Computed values

At the r²SCAN+rVV10 level, the surface of amorphous Al₂O₃, initially clean, on which O atoms at an areal density of 5.4 nm⁻² have each been replaced with 2 Cl (A = 1.11 nm² per surface cell) (remark: a rebuilt layer, which a real surface needn't reach; one patch of a glass that a learned potential made) shows a LUMO energy of the top half of the slab with respect to the vacuum level of -3.26 eV.